Simulation summary

Task: estimate the PET-MAD-S 1.6 (machine-learned potential) result for ZrSeTe (space group C2/m) (remark: doubtful: it includes the strain energy of another functional's geometry).
Answer: energy of formation -1.3 eV per atom

Task: estimate the DFT-r2SCAN result for LaAlH₆ (space group R3̄m).
Answer: energy of formation -0.3 eV per atom